First-principles data

hydroxylated monoclinic HfO₂(1̄11) surface (2.3 terminal OH/nm², 2.3 bridging OH/nm²), C atom (bonded to 3 H and C; one of 6 alike) of intact adsorbed 2,2,6,6-tetramethyl-3,5-heptanedione (enol), adsorbate coverage of 0.57 per nm² / r²SCAN ΔSCF on r²SCAN+rVV10 geometries (remark: not checked against measurements; at best metastable, as a reacted form is lower) / core-level C 1s binding-energy shift (relative to C bonded to 3 H and C in gaseous Hthd, a mean over 6 such atoms): -0.25 eV / initial-state part of the C 1s shift (relative to C bonded to 3 H and C in gaseous Hthd, a mean over 6 such atoms): 0.69 eV / final-state (screening) part of the C 1s shift (relative to C bonded to 3 H and C in gaseous Hthd, a mean over 6 such atoms): -0.94 eV
amorphous SiO2 with 4.1 F per nm², C atom (bonded to 2 H, O and C; one of 3 alike) of intact adsorbed (3-aminopropyl)triethoxysilane, coverage 0.69 per nm² / PBEsol ΔSCF on r²SCAN+rVV10 geometries (remark: not checked against measurements; one small patch, and a learned potential made the glass; the surface is metastable, as it has a lower form) / core-level C 1s binding-energy shift (relative to C bonded to 2 H, O and C in gaseous APTES): 0.56 eV